PtAl₂ in #225, La impurity, chemical-potential range limited by precipitation of the pure elements or by vacancies forming spontaneously, without other compounds as competing phases
functional: PBEsol on r²SCAN geometries
remark: the same calculation in r2SCAN missed its lab check; may not be converged with the cell's size; this route is in doubt
equilibrium Ea for Al-vacancy-assisted diffusion from the ground-state site, Pt-rich: 1.13 eV
equilibrium activation energy for diffusion by the Al vacancy mechanism, relative to its most stable site (Al-rich limit): 3.02 eV